{"compound": "rearranged clean β-Ga2O3(010) + 10.2 H(ads) per nm²", "system": "simulation cell with a 1.37 nm² cross-section parallel to the surface", "method": "r²SCAN+rVV10", "remark": "a rebuilt layer, which a real surface needn't reach", "highest occupied level of the slab's upper half (relative to vacuum) [eV]": -6.84, "lowest unoccupied level of the slab's upper half (relative to vacuum) [eV]": -2.56}
{"compound": "a-SiO2 with an OH site density of 4.1 sites/nm²", "system": "reaction [C7H18NO2Si]* + Ru(tmm)(CO)3 → [C7H18NO2Si]Ru(tmm)(CO)2* + CO (Ru(tmm)(CO)3 = tricarbonyl(trimethylenemethane)ruthenium) at a full inhibitor layer of (3-aminopropyl)triethoxysilane (bound by APTES + H* → SiC7H18NO2* + C2H6O; 1.4 per nm²), less one molecule per cell,, 1.45 nm² surface unit cell, gas-phase pressure of 10 Pa", "method": "transition-state theory on rev-vdW-DF2//r²SCAN+rVV10", "remark": "not checked against measurements; an unconfirmed saddle; one patch of a glass that a learned potential made; the slab has a lower form; with estimated vibrations", "log10 of the rate constant of the reaction from the adsorbed state in s⁻¹ (250 °C)": -10.1}